When In2MnTeO8(0 1 0) surface (Cmmm) (10.4 Å thick film) is calculated with r²SCAN, the largest on-site spin moment is 2.715 μ_B.
When neutral interstitial B (B_i) in yttrium palladium gold boride (YPd3AuB) (P-31m) (36-atom simulation cell) is calculated with GGA-PBEsol, the mean density of states in a window of roughly ±0.4 eV centred on E_F is 0.386 states/eV per atom.
When neutral interstitial Cu (Cu_i) in Sr2Cu3Se2O2 (I4/mmm) (36-atom simulation cell) is calculated with r²SCAN (remark: doubtful: a missing or small moment may come from starting with too little spin, or none), the mean density of states in a window of roughly ±0.4 eV centred on E_F is 0.074 states/eV per atom.
When a two-dimensional crystal of γ-InSe (R3m) (2 ML) is calculated with DFT-LDA, the ionization potential (IP) is 5.76 eV.
We ran HSE on the (0 1 0) surface of lanthanum oxide (LaO2) (Amm2) (3.7 Å thick film) and found that its calculated minimum direct band gap is 3.736 eV.
We ran r²SCAN on the neutral Pt vacancy (VPt) (site 4 of 4) in intermetallic NbPt9Zn2 (P4/mmm) (24-atom simulation cell) and found that its mean density of states in a window of roughly ±0.4 eV centred on E_F is 0.611 states/eV per atom.
We ran r²SCAN on Fe on the Ga site (FeGa) (site 1 of 4) in In2Ga4As5Sb (Pm) (site fraction 1/8) and found that its lattice parameter a is 7.285 Å, its cell length b is 4.110 Å, its unit-cell edge length c is 10.19 Å, its avg. dopant–NN distance (4 neighbors) is 2.494 Å and its ΔV_atom/V_atom is -0.750 %.
When vanadium on the Cr site in rubidium sodium chromium chloride (Rb2NaCrCl6) (Fm-3m) (site fraction 1/4) is calculated with r²SCAN, the net spin magnetic moment per cell is 11 μ_B and the largest on-site spin moment is 2.908 μ_B.
When a two-dimensional crystal of VTeSe4 (P-1) (1-layer) is calculated with DFT-LDA, the ionization potential (IP) is 5.11 eV.
When orthorhombic perovskite LaVO3(1 0 0) surface (11.0 Å thick film) is calculated with EV93 (remark: not the ground state), the work function φ is 2.62 eV.
We ran HSE on Au on the Si site (AuSi) in low quartz (SiO2) (16.7% Au-doped) and found that its calculated widest gap in the density of states around E_F is 2.617 eV, its calculated occupied-unoccupied gap is 1.319 eV, its net spin magnetic moment per cell is 1 μ_B and its largest on-site spin moment is 0.292 μ_B. In the lab, undoped SiO2 (quartz, P3121) shows a band gap of 9.0 eV (approximate).
When Au on the Mg site (AuMg) in Mg2CdS2Se (Cmc21) (site fraction 1/12) is calculated with GGA-PBEsol (remark: doubtful: the moment doesn't fit the electron count, so bands are partly filled on this k-mesh), the net spin magnetic moment per cell is 0.754 μ_B and the largest on-site spin moment is 0.171 μ_B.
When a thin (110)-oriented layer of intermetallic Hf3RhCu2 (parent-cubic {110} orientation, with a thickness of about 9 Å) is calculated with vdW-DF3-opt1, the work function φ is 4.13 eV.
We ran HSE on indium tin selenide (InSn3Se4) (P4/mmm) and found that its calculated VBM–CBM gap is 0.00 eV.
When Sc8P2As2BiSb3 (C2/m) is calculated with PET-OMat-S (machine-learned potential), the G_VRH is 38.35 GPa, the isotropic Young's modulus in the Voigt–Reuss–Hill (VRH) scheme is 98.30 GPa, the highest Γ-point phonon frequency of the simulation cell is 285.1 cm-1, the enthalpy of mixing ΔH_mix from the Imma end members Sc4PAsBi2 and Sc4PAsSb2 is -5.428 meV atom⁻¹, the ν_VRH is 0.282 and the longitudinal sound velocity v_l (polycrystalline) is 4.913 km s⁻¹.
We ran HSE on Cu substituting for Ag (site 2 of 2) in LaAg5F8 (I-4m2) (1 in 10) and found that its calculated widest gap in the density of states around E_F is 1.981 eV and its calculated occupied-unoccupied gap is 1.981 eV.